Simulation summary

Crystal, Space group, System, Method, E_vac − EF [eV]
rhombohedral RhPt3Pd3, R-3, "(0001) slab, 9.0-Å-thick slab", r2SCAN, 5.4
Mg4RhNi, I422, "(100) surface, 9.3 Å film", r2SCAN, 3.4
orthorhombic NbRu3Ni2Al4, Amm2, "(010) slab, 4.2-Å-thick slab", r²SCAN+rVV10, 4.9
monoclinic TaSnPt2Se8, Pm, "freestanding sheet, layer count 2", rVV10, 5.3